Computed values

- non-crystalline SiO₂ with 4.1 surface OH groups per square nanometer, reaction O-[C3H9Si]* + WCl5 → O-WCl4* + [C3H9Si]Cl at a full inhibitor layer of (dimethylamino)trimethylsilane (bound by SiMe3(NMe2) + H* → SiC3H9* + C2H7N; 2.8 per nm²), 1.45 nm² cell: r²SCAN+rVV10 (remark: one patch of a glass that a learned potential made; the slab has a lower form) d_TS(Si–Cl), reacting atoms 2.76 Å, d_TS(W–O), reacting atoms 2.02 Å, d_TS(Si–O), reacting atoms 2.41 Å, d_TS(W–Cl), reacting atoms 2.42 Å